Task: estimate the PBE result for SnGe4 (C2/m).
Answer: shortest distance between non-H atoms 2.500 Å